When solute Fe atoms in ScAl (Pm-3m, cubic) (chemical-potential range limited by precipitation of the pure elements or by vacancies forming spontaneously, without other compounds as competing phases) is calculated with PBEsol on r²SCAN geometries (remark: the same calculation in r2SCAN missed its lab check; may not be converged with the cell's size; this route is in doubt), the equilibrium activation energy for diffusion by the Sc vacancy mechanism, relative to its most stable site (Sc-rich limit) is 4.32 eV and the equilibrium Ea for Sc-vacancy-assisted diffusion from the ground-state site, Al-rich is 1.61 eV.